Calculated properties

GaSe (gallium selenide) (C2/m, monoclinic), S_Se, 4i site at (0.34, 0, 0.32), under the growth conditions most favorable for the defect / r2SCAN+rVV10 with HSE06 band edges / formation energy E_f of the defect with charge 0 for a Fermi level at the top of the valence band: 0.09 eV / formation energy E_f of the defect with charge -1 for a Fermi level at the top of the valence band: 2.88 eV / formation energy E_f of the defect with charge -2 for a Fermi level at the top of the valence band: 4.90 eV
GeSb2Te4 (GST124) (R3m, rhombohedral), V_Ge^{0}, in the germanium-rich limit / r2SCAN+rVV10 / ΔE_f: 0.5 eV
Sr3SbBO3 (P63/mmc, hexagonal), N_O, in the growth environment that most promotes this defect / r2SCAN with HSE06 band edges (remark: further charges may be stable) / formation energy E_f of the defect with charge 0 for a Fermi level at the top of the valence band: 1.21 eV / formation energy E_f of the defect with charge -1 for a Fermi level at the top of the valence band: 2.14 eV
C12H8CoN2O6(0 0 1) surface (C2/c, monoclinic), top layer 3 O, then C, from the bulk band edges / r2SCAN+rVV10 / IP: 6.7 eV
Sc2Se3 (scandium(III) selenide) (Fddd, orthorhombic), V_Se, 16e site (0.37, 0.12, 0.12) / HSE06 hybrid DFT (remark: further charges may be stable) / (2+/+) level relative to the valence band maximum: 1.40 eV / (2+/+) level's depth below the conduction band minimum: 0.06 eV / (+/0) level relative to the valence band maximum: 1.44 eV / donor ionization energy (+/0): 0.02 eV
ThZn4 (I4/mmm), (001) surface, ending in Th over Zn and, on the other side, ending in Zn over 2 Zn / r2SCAN meta-GGA / avg. surface energy γ_s: 1.58 J m-2 / isotropic part of the mean tensile surface stress: 0.4 N/m
Ca11Bi10(1 1 0) surface (I4/mmm, tetragonal), top layer half a plane of Bi, then 2 Bi and Ca4Bi2 / r2SCAN+rVV10 / surface relaxation Δz of the outer Bi atoms (relative to the slab center, outward positive): 0.10 Å
Zr6CO(10-10) surface (R32, rhombohedral), top layer Zr6CO, then Zr6CO / r2SCAN meta-GGA / mean in-plane tensile surface stress: 1.8 N/m